Calculations on NaBi(CO3)2 (Pmc21) with r²SCAN shifted to the HSE06 gap yield an index of refraction along a at a wavelength of 589 nm of 1.96, a n (E ∥ b, λ = 589 nm) of 1.91 and a n (E ∥ c, λ = 589 nm) of 1.77. With r²SCAN+U shifted to the HSE06 gap, we obtain for FeVAsO6 (No. 102) an ordinary-ray index of refraction at a wavelength of 589 nm of 2.42 and a n (E ∥ c, λ = 589 nm) of 2.56. Calculations on Li2SrPbBr6 (No. 146) with r²SCAN shifted to the HSE06 gap + SOC yield an ordinary-ray index of refraction at a wavelength of 589 nm of 2.05 and a n (E ∥ c, λ = 589 nm) of 2.00. Calculations on MgNiF5 (No. 14) with r²SCAN+U shifted to the HSE06 gap yield a n (E ∥ c, λ = 589 nm) of 1.52, a refractive index n at 589 nm for polarisation normal to (100) of 1.66 and a n (E ∥ b, λ = 589 nm) of 1.68. Calculations on BaPoTeO6 (No. 149) with r²SCAN shifted to the HSE06 gap + SOC yield an ordinary-ray index of refraction at a wavelength of 589 nm of 2.16 and a n (E ∥ c, λ = 589 nm) of 1.99. With r²SCAN+rVV10 shifted to the HSE06 gap, we obtain for C2H18N18 (P-1) a refractive index at 589 nm in a direction 44° from the a axis of 1.55, a refractive index at 589 nm for light polarized at 45° to b of 1.73 and a refractive index at 589 nm in a direction 46° from the a axis of 2.12. Calculations on Ag2CuMnO4 (No. 10) with r²SCAN+U shifted to the HSE06 gap yield a n(589 nm) nearly ⊥ ab of 2.81, a refractive index at 589 nm in a direction 7° from the a axis of 3.12 and a n (E ∥ b, λ = 589 nm) of 3.13. With r²SCAN+rVV10 shifted to the HSE06 gap, we obtain for MgSnTe2 (No. 156) an ordinary-ray index of refraction at a wavelength of 589 nm of 4.11 and a n (E ∥ c, λ = 589 nm) of 3.68. Calculations on GaTe (No. 166) with r²SCAN+rVV10 shifted to the HSE06 gap yield an ordinary-ray index of refraction at a wavelength of 589 nm of 3.43 and a n (E ∥ c, λ = 589 nm) of 3.36. With r²SCAN shifted to the HSE06 gap + SOC, we obtain for Tl2InGaSe4 (No. 82) an ordinary-ray index of refraction at a wavelength of 589 nm of 3.48 and a n (E ∥ c, λ = 589 nm) of 2.88. Calculations on HoCdRhO4 (No. 74) with r²SCAN shifted to the HSE06 gap yield an index of refraction along a at a wavelength of 589 nm of 2.37, a n (E ∥ b, λ = 589 nm) of 2.31 and a n (E ∥ c, λ = 589 nm) of 2.25. Calculations on Na2Ag2PuSe4 (No. 12) with r²SCAN shifted to the HSE06 gap yield a n (E ∥ b, λ = 589 nm) of 2.13, a refractive index at 589 nm nearly normal to the bc plane of 2.57 and a n(589 nm) at 4° from c of 2.75.